DFT results

Task: estimate the rev-vdW-DF2 result for the reaction Ir(CH2CHCH2)3* + O* → Ir(CH2CHCH2)2(CH2CCH2)* + OH* on Ir(111) precovered with 5.0 O per nm² (1.61 nm² cell) (remark: this method missed its lab check on clean surfaces' barriers; the clean surface's cell may differ in width).
Answer: difference in gas-referenced transition-state energy between the covered and clean surfaces (covered − clean) 0.10 eV